First-principles data

wurtzite GaN, nearest-neighbor F_i–Va_Ga pair, charge +1, spin 3/2, about C3v symmetry, nucleus: Ga with 4 N at 1.93 to 1.94 Å, 1.93 Å from the atom with the most spin, mean of 3 alike by HSE06 (remark: a state with opposed spins is lower; the ground state is unsure; the isotropic part lacks core polarization) → ⁶⁹Ga isotropic hyperfine coupling -33.0 MHz, Ga-69 dipolar hyperfine constant A_dip (A∥ = A_iso + 2A_dip) 1.22 MHz